Calculated properties

r2SCAN run on ScAlPAs [R3m], +1% biaxial strain in the (11-20) plane (remark: without LO-TO splitting) finished: maximum zone-center phonon frequency (no LO-TO splitting) = 415 cm⁻¹
PBEsol run on Nb2PtAl3 [Cmmm, orthorhombic], +2% biaxial strain parallel to (001), zero out-of-plane strain finished: theoretical band-gap energy = 0.00 eV
PET-MAD-S 1.6+D3(BJ) (machine-learned potential) run on Ca3SeC3 [Cmmm, orthorhombic], uniaxially strained by +0.5% along [010] finished: strain energy Es = 0.295 meV/atom, σ_uniaxial (tensile > 0) = 0.880 GPa
r2SCAN run on InGaAlVAs4 [Pm], +2.4% uniaxial strain along [100] (remark: without LO-TO splitting) finished: maximum zone-center phonon frequency (no LO-TO splitting) = 345 cm⁻¹
LAK run on Ti2S [P63/mmc, hexagonal], cell parameters taken from Hf2S finished: theoretical band-gap energy = 0.00 eV [expt.: unstrained Ti2S (Pnnm): band gap = 0 eV (metallic, no gap)]
HSE12 run on Ru4NiPd3Si4 [I-42m, tetragonal] finished: theoretical band-gap energy = 0.00 eV
PBEsol run on ordered Zr0.5Ti3.5CN [Imm2, orthorhombic] finished: formation energy = -1.06 eV per atom
SevenNet-l3i5+D3(BJ) (machine-learned potential) run on H2As2ZrO6 [P-3m1, trigonal] finished: volume per atom = 14.6 Å³ per atom
MS0 run on In3NAs2 [P3m1, trigonal], (10-10)-plane biaxial strain: -2% finished: density of states within about 0.2 eV of the Fermi energy = 0.093 states/eV per atom, strain energy Es = 7.293 meV/atom, average in-plane stress (σxx + σyy)/2 (tensile > 0) = -2.294 GPa
PBEsol+U run on ordered Cd0.5Hg0.25Zn0.25S [R3m, rhombohedral] finished: orientationally averaged effective hole mass (harmonic average) = 0.227 m₀
PBEsol+DMFT run on Ta3Nb2N5 [P-6m2] finished: maximum long-time d-shell magnetic moment in the paramagnetic phase = 0.029 Bohr magnetons, largest instantaneous d-electron local moment = 1.569 Bohr magnetons, mass enhancement m*/m = 1.043
rev-vdW-DF2 run on LiH2N [P-421m, tetragonal] finished: formation energy = -0.52 eV per atom [expt.: LiH2N (tetragonal, I-4): formation enthalpy = -0.472 eV/atom (298 K)]
TM run on Zr2SSeTe2 [P3m1], +1.6% uniaxial strain along [11-20], other dimensions held finished: density of states within about 0.2 eV of the Fermi energy = 0.479 states/eV per atom
PBEsol run on ScGa2AlN4 [Amm2] (remark: without LO-TO splitting) finished: maximum zone-center phonon frequency (no LO-TO splitting) = 698 cm⁻¹
HSE06 run on BeZnS2 [P-4m2, tetragonal] finished: theoretical min. direct gap = 4.218 eV
HSE06 run on CsZn4BiAs2 [P4/mmm], +2% uniaxial strain along [001], other dimensions held (remark: doubtful) finished: theoretical min. direct gap = 0.205 eV
optB86b-vdW run on Sr4SnTe5 [I4/mmm, tetragonal] finished: theoretical band-gap energy = 0.92 eV
r2SCAN+D3(BJ)-ATM run on Ga3P2As [C222, orthorhombic] (remark: doubtful: it includes the strain energy of another functional's geometry) finished: formation energy = -0.49 eV per atom
r2SCAN run on Au3Ag4 [Immm, orthorhombic] finished: longest Ag bond length in the first coordination shell = 2.920 Å
r2SCAN+rVV10 run on ordered TiSe1.25Te0.75 [P3m1, trigonal], cell parameters taken from Mo4Se5Te3 finished: average nearest-neighbor distance = 2.601 Å, Ti-site bond length averaged over the 6 nearest neighbours = 2.614 Å
HSE06 run on Zr2CO [R-3m, rhombohedral], uniaxially strained by -0.5% along [0001] finished: volume per atom = 12.5 Å³ per atom
HSE06 run on Mg2Co3Ga [R-3m, rhombohedral], (0001)-plane biaxial strain: +2% (remark: doubtful) finished: volume per atom = 15.6 Å³ per atom
PBEsol run on HgAlTeBr [P3m1, trigonal] finished: orientationally averaged effective hole mass (harmonic average) = 0.850 m₀, VRH shear modulus G = 7.46 GPa, E_Hill = 18.85 GPa, νH = 0.262, longitudinal wave velocity of the polycrystalline aggregate = 2.068 km/s
PBEsol run on ordered ZrAl0.5In0.5 [I4/mmm, tetragonal] finished: directionally averaged resistivity–mean free path product = 12.88 10⁻¹⁶ Ω m², basal-plane ρλ = 10.53 10⁻¹⁶ Ω m², c-axis resistivity–mean free path product = 23.28 10⁻¹⁶ Ω m², νH = 0.291, longitudinal wave velocity of the polycrystalline aggregate = 5.145 km/s, isotropic aggregate VS = 2.795 km/s